First-principles data

Crystal & Space group & System & Theory & Remark & Result \\
\hline
diffusion of In in the plane of the coincidence interface of Cu(111) with Si-terminated 3C-SiC(111) & - & lattices matched 13:9 by surface cells, in-plane rotation 13.9°, SiC lattice strained to fit by -1.4% and -1.4% & DFT (r2SCAN) & this method missed its lab check; an idealized interface & total activation energy for diffusion along [-101] 1.49 eV; total activation energy for diffusion along [1-21] 1.49 eV; activation energy in the easiest direction minus the bulk value -0.21 eV; activation energy in the easiest direction minus the bulk value, plus the segregation energy -0.27 eV \\
a-GaZnO (Ga:Zn = 1:2) & - & O atom (bonded to 1 Ga and 2 Zn; 3.86 Å from the defect) at interstitial H (charge -1; as a hydroxyl; nearest metals Zn at 2.4 Å, Zn at 2.4 Å, Ga at 2.5 Å, Zn at 2.9 Å and Zn at 3.1 Å) & DFT (r2SCAN) & not checked against measurements; a learned potential made the glass; metals trap two of the electrons, and in HSE06 such forms are almost never as stable as charge +1; includes a lasting rearrangement of the glass; without the cell's charged background, about 0.2 eV higher per unit of positive charge; with the core hole its sign may differ & O 1s binding energy shift in the initial-state approximation, relative to the O mean in the pristine film -0.18 eV; initial-state chemical shift of the O 1s XPS binding energy from the same atom's defect-free value 0.06 eV \\
monoclinic HfO2(001) on amorphous SiO2 & - & O atom (bonded to 1 Si at 1.80 Å and 2 Hf at 2.03 to 2.12 Å; 3.4 Å from the defect's centre; at the interface) at an O vacancy (charge -2; 3.4 Å into the monoclinic HfO2 from the interface) in a stack & hybrid DFT (HSE06) & one small model of the interface & net charge on O from ground-state IAO population analysis -0.77 e \\
bilayer of a-SiO$_{2}$ on top of a-InGaZnO$_{4}$ & - & O atom (bonded to 1 Si at 1.59 Å and 1 Zn at 1.88 Å with an angle of 134°; 1.7 Å from the defect's centre; 0.7 Å into the amorphous InGaZnO4 from the interface) at interstitial H (charge +1; 2.5 Å into the amorphous InGaZnO4 from the interface) in a stack & r2SCAN ΔSCF on HSE06 geometries & atoms' shifts narrowly missed their lab check; one small model of the interface & O 1s core-level shift (CLS) referenced to the same atom in the defect-free cell 0.52 eV \\
gas-phase protolysis MoHCp(CO)3 + HI → MoHI(CO)3 + CpH & - & - & ωB97X-D3(BJ) & - & entropy of reaction at 298 K and 1 bar 47.5 J/(mol K); ZPE contribution to the enthalpy of reaction 7.8 kJ/mol \\
additional rhodium atom in the amorphous LaAlO$_{3}$ matrix & - & charge q = 0, average of all cells & r2SCAN+rVV10 on r2SCAN geometries & not checked against measurements; a learned potential made the glass & diffusion barrier for 10 Å of travel starting at the global-minimum site 1.74 eV \\
NiAl & Pm-3m & Nb migration by the vacancy mechanism, on Al's site, paired with a vacancy of Al & optB86b-vdW on r2SCAN geometries & the same calculation in r2SCAN missed its lab check; an upper bound & activation energy of diffusion at a fixed vacancy concentration 1.55 eV \\
Ti_Hf defect near the interface between amorphous HfO$_{2}$ and the amorphous InGaZn$_{4}$O$_{7}$ beneath it & - & at a depth of 0.7 Å in amorphous HfO$_{2}$ from interface 1, 5-fold coordinated by O & HISS & one site in one model; shallow levels aren't counted & Fermi-level-independent charge state in the band gap of amorphous InGaZn$_{4}$O$_{7}$ 0.00 e \\
MoC & P-6m2 & C-site Bi & DFT (r2SCAN) & not checked against measurements & solution energy of Bi relative to bulk Bi and diamond 10.09 eV \\
the gas-phase reaction Mo(N(CH3)2)4 + Si(NH2)4 → Mo(NHSi(NH2)3)(N(CH3)2)3 + HN(CH3)2 & - & second reactant: a molecular model of an amino group; surface modeled: silicon nitride & r2SCAN-D4//ωB97X-D3(BJ) & not checked against measurements; the new group bends back onto the metal, which a surface may not allow; a ground state's spin is unsure & ΔH$_{r}$(T = 298 K) 4.9 kJ/mol \\
metal-ferroelectric-metal stack of (111)-oriented Pca2_1 Hf$_{0.5}$Zr$_{0.5}$O$_{2}$ and Ir(111) electrodes at zero bias & - & 6 cation planes thick, ordered alloy, fcc Ir strained to fit the film, abrupt single-domain model, polarization counted from cubic fluorite, polarized from bottom to top, with one O vacancy just above cation plane 4 from the bottom (by its place in the cubic fluorite), on a site that is threefold in the bulk, one per 45 Å², neutral cell & RPBE on r2SCAN+rVV10 geometries & not checked against measurements; includes a local reversal of the film's polarization; the defect may be spread over several sites; includes a change in the film far from the defect; includes a slide or shear of the stack & vacancy formation energy E$_{f}$ (O$_{2}$ reference at 0 K, no correction) 3.64 eV \\
HfO$_{2}$, tetragonal, S.G. P42/nmc, cation sites 3.12% Ca and 6.25% Ta & - & 0 GPa, Hf$_{29}$Ta$_{2}$CaO$_{64}$ quasirandom supercell, single configuration & DFT (r2SCAN) & the same calculation in r2SCAN+rVV10 missed its lab check; the tetragonal cell is distorted, and is tetragonal only on average & ΔE vs. Pca2_1 55.6 meV per formula unit \\